Task: estimate the r2SCAN+U result for a (0001)-oriented NiAl$_{2}$GeO$_{6}$ surface (R3) (remark: may be polar).
Answer: surface energy γ 1.93 J/m2

Task: estimate the r²SCAN result for a (0001)-oriented MgTa$_{2}$O$_{6}$ surface (P$\bar{3}$1m).
Answer: surface energy γ 0.63 J/m2